First-principles data

Within r²SCAN+rVV10, the reaction SiH2Cl2(g) + NH2* → NH(SiH2Cl)* + HCl(g) (exchange with a surface group; the two bonds swap partners) at a surface Al atom on AlN(10-10), otherwise clean (with H bound to one N next to the site, in a cell of 1.23 nm²) (remark: the reference surface relaxed to a lower form; the surface rearranged as it relaxed) is found to have an outward dipole moment change Δμ per cell after the reaction step, relative to the surface before it, excluding any gas-phase product of -0.36 e Å.

Within r²SCAN+rVV10, the reaction Si-H* + Si(NMe2)4 → Si-Si(NMe2)3* + HNMe2 (ligand exchange on a hydrogen-ended surface) on Si(100)-(2×1), with one H on each dimer atom (1.18 nm² cell) (remark: the saddle covers only part of the step) is found to have a transition-state shift in the cell's outward dipole with respect to the surface before the reaction step of 0.52 e Å, a Hirshfeld charge Q_Hirsh (reacting H, TS) of 0.08 e and a Hirshfeld charge Q_Hirsh (reacting N, TS) of -0.09 e.

The etch step (*O)SiF3 + NF3(g) → *ONF2 + SiF4(g) (NF3 breaking the last Si-O back bond; once the site has reacted with 1 HF) on amorphous SiO2 with 4.1 × 10¹⁴ F atoms/cm² (scission of the 1.61 Å bond at the Si with starting bonds Si-F 1.56, 1.57, 1.57 Å and Si-O 1.61 Å, in-plane cell area 1.45 nm²) was studied in r²SCAN+rVV10 (remark: one patch of a glass that a learned potential made; one site of one small amorphous model; the surface is metastable, as it has a lower form), where its difference in outward supercell dipole between the transition state and the starting surface (TS minus surface) equals 0.26 e Å and its outward surface dipole change per cell from before to after the step, with any gas-phase product removed equals -0.08 e Å.

The reaction F* + H* → HF(g) (recombinative desorption) at facing atoms of two dimer rows (Si-F and Ge-H) on 2×1-reconstructed Si(001) with all other surface sites terminated by H (lateral cell size 2.36 nm²) was studied in r²SCAN+rVV10, where its transition-state shift in the cell's outward dipole with respect to the surface before the reaction step equals 0.07 e Å, its Hirshfeld charge Q_Hirsh (reacting Ge, TS) equals -0.09 e, its Hirshfeld charge Q_Hirsh (reacting Si, TS) equals 0.17 e, its Hirshfeld charge Q_Hirsh (reacting F, TS) equals -0.12 e and its Hirshfeld charge Q_Hirsh (reacting H, TS) equals 0.10 e.

Within r²SCAN+rVV10, the etch step F2(g) → 2 F (each on 1 Ge) (F2 breaking its F-F bond) on bare Ge(111), with adatoms and rest atoms (2×2) (1.66 nm² slab model) is found to have a change Δp in the outward component of the cell's electric dipole moment from the starting surface to the final state with products adsorbed of -0.45 e Å.